Calculated properties

crystal & symmetry & system & functional & work function Φ [eV] \\
\hline
FeIr2Be & Fm-3m & (210) surface & r²SCAN & 4.57 \\
monoclinic Pt$_2$Zn (001) surface & P2/m, No. 10 & - & r²SCAN & 5.55 \\
cubic NiZn$_4$ (321) surface & Im$\bar{3}$m, No. 229 & spin-paired calculation & r²SCAN & 4.29 \\
orthorhombic TiIr (111) surface & Cmcm, No. 63 & - & r²SCAN & 4.22 \\
tetragonal LaNi$_3$Ge$_3$ (105) surface & P4/nmm, No. 129 & spin-paired calculation & r²SCAN & 4.21 \\
trigonal Ba$_2$HfTaO$_6$ (0001) surface & P$\bar{3}$m1, No. 164 & - & r²SCAN & 2.33 \\
Ta3AlC & Cmcm & (010) surface & r²SCAN & 4.33 \\
orthorhombic CaPtAl (112) surface & Pnma, No. 62 & - & r²SCAN & 3.41 \\
orthorhombic TiWB$_3$ (111) surface & Cmcm, No. 63 & - & r²SCAN & 4.49 \\
orthorhombic Ca$_2$NiSi$_3$ (134) surface & Fddd, No. 70 & spin-paired calculation & PBEsol & 3.75 \\
rhombohedral Zr$_3$N$_2$Se$_2$ (0001) surface & R$\bar{3}$m, No. 166 & - & r²SCAN & 5.44 \\
tetragonal BaTa$_{10}$C$_9$ (001) surface & P4/mmm, No. 123 & - & r²SCAN & 2.15 \\
tetragonal Nb$_3$Ir (221) surface & P4/mmm, No. 123 & - & r²SCAN & 4.33 \\
cubic Sc$_3$Ta$_3$Ru$_8$Sn$_2$ (211) surface & Pm$\bar{3}$m, No. 221 & - & r2SCAN+rVV10 & 4.12 \\
orthorhombic UTaN$_3$ (100) surface & Pnma, No. 62 & - & r²SCAN & 3.96 \\
BaRu2Si2 & Fddd & (110) surface & r²SCAN & 3.82 \\